DFT results

orthorhombic Ni3Fe2Mn (Pmma) (+1.5% strain applied along the [001] axis) was studied in MEAM (force field), where its ΔE vs. the undeformed cell equals 1.503 meV/atom and its uniaxial stress (+ tensile, − compressive) equals 2.780 GPa.
trigonal LuLaO2S (P3m1) (under biaxial strain of -0.75% in the (0001) plane) was studied in SevenNet-l3i5 (machine-learned potential), where its ΔE vs. the undeformed cell equals 1.210 meV/atom and its mean in-plane stress σ_∥ (positive = tensile) equals -1.216 GPa.
Within GGA-PBEsol, a sheet of As (-2% biaxial strain in its plane) (remark: doubtful) is found to have a ΔE vs. the undeformed cell of 9.370 meV/atom.
Within DFT-LDA, monoclinic ordered Si0.5Ge0.2Sn0.3 (Cm) ((001) in-plane biaxial strain of +3%, no out-of-plane cell relaxation) is found to have a ΔE vs. the undeformed cell of 20.64 meV/atom and a mean in-plane stress σ_∥ (positive = tensile) of 4.432 GPa.
Ti2PtNiSi2 (P21/m) (+3.38% shear strain between [100] and [010]) was studied in MACE-MPA-0 (machine-learned potential), where its ΔE vs. the undeformed cell equals 6.335 meV/atom and its shear stress equals 4.197 GPa.
Within GGA-PBE, rhombohedral NbKO3 (R3m) (uniaxial ε_[11-20] = +1%, ε_⊥ = 0) is found to have a ΔE vs. the undeformed cell of 0.627 meV/atom and a uniaxial stress (+ tensile, − compressive) of 1.843 GPa.
Within Stillinger-Weber (force field), trigonal ordered Cd0.5Zn0.5S (P3m1) (-1.2% strain applied along the [0001] axis) is found to have a ΔE vs. the undeformed cell of 1.140 meV/atom and a uniaxial stress (+ tensile, − compressive) of -1.373 GPa.
Within CHGNet 0.3.0+D3(BJ) (machine-learned potential), GaBNP (P-6m2) (+2.4% biaxial strain in the (0001) plane, other dimensions held) is found to have a ΔE vs. the undeformed cell of 21.52 meV/atom and a mean in-plane stress σ_∥ (positive = tensile) of 8.786 GPa.